Simulation summary

When Ca2TeI2 (space group R-3m, no. 166) is calculated with r2SCAN+rVV10, the total magnetic moment per atom is 0.00 Bohr magnetons per atom.
We ran r²SCAN on AgPd2Ca2 (space group Immm, no. 71) and found that its total magnetic moment per atom is 0.00 Bohr magnetons per atom.
When Na5Sr2Sb3 (space group I4/mmm) is calculated with r²SCAN, the total magnetic moment per atom is 0.00 Bohr magnetons per atom.
When InOCl (space group Pmmn, no. 59) is calculated with HSE06+D3, the total magnetic moment per atom is 0.00 Bohr magnetons per atom.